Calculated properties

GGA-PBE run on Ge9Si6Sn [P3m1], +0.5% uniaxial strain parallel to [0001] finished: energy relative to the unstrained cell = 0.246 meV/atom, uniaxial stress, positive in tension = 0.650 GPa
CHGNet 0.3.0 (machine-learned potential) run on C2SiTi3 MAX phase, -3% (0001) biaxial strain finished: energy relative to the unstrained cell = 15.76 meV/atom, mean in-plane stress, positive in tension = -7.519 GPa
DFT-LDA run on Sb2Te3 [R-3m], -1.5% uniaxial strain along [11-20] finished: energy relative to the unstrained cell = 1.234 meV/atom, uniaxial stress, positive in tension = -0.849 GPa
GGA-PBE run on Pt3In3Sn2 [Pmm2], +1% biaxial strain in the (100) plane, other dimensions held (remark: doubtful: the k-mesh, or the interpolation on it, may be too coarse) finished: energy relative to the unstrained cell = 1.747 meV/atom, mean in-plane stress, positive in tension = 1.556 GPa
MEAM (force field) run on LiMg7 [P-6m2], -1.5% (0001) biaxial strain finished: energy relative to the unstrained cell = 2.251 meV/atom, mean in-plane stress, positive in tension = -1.093 GPa
PET-OMAD-S (machine-learned potential) run on GaInSe2, 2D sheet, biaxial in-plane strain ε = +1% finished: energy relative to the unstrained cell = 1.543 meV/atom, mean in-plane stress, positive in tension = 0.744 N/m
MACE-MPA-0 (machine-learned potential) run on Te [Pm-3m], +1.5% biaxial strain in the (110) plane, other dimensions held finished: energy relative to the unstrained cell = 4.074 meV/atom, mean in-plane stress, positive in tension = 1.308 GPa
PET-OMAD-S+D3(BJ) (machine-learned potential) run on LiNaNbO6Ta [R3], -1.6% (0001) biaxial strain finished: energy relative to the unstrained cell = 4.080 meV/atom, mean in-plane stress, positive in tension = -3.849 GPa
DFT-LDA run on SeTeZn2 [R3m], +1% (0001) biaxial strain finished: energy relative to the unstrained cell = 1.820 meV/atom, mean in-plane stress, positive in tension = 1.128 GPa
PET-OMat-S+D3(BJ) (machine-learned potential) run on MoSeTe [P63mc], +1% (0001) biaxial strain finished: energy relative to the unstrained cell = 2.575 meV/atom, mean in-plane stress, positive in tension = 1.832 GPa
r²SCAN+D3(BJ) run on CuGaW2O8 [P2], -1.2% uniaxial strain along [001] finished: energy relative to the unstrained cell = 1.136 meV/atom, uniaxial stress, positive in tension = -2.837 GPa
PET-OMat-S (machine-learned potential) run on AsNa2PRe2 [P4mm], (001) in-plane biaxial strain of +3%, no out-of-plane cell relaxation finished: energy relative to the unstrained cell = 18.38 meV/atom, mean in-plane stress, positive in tension = 5.013 GPa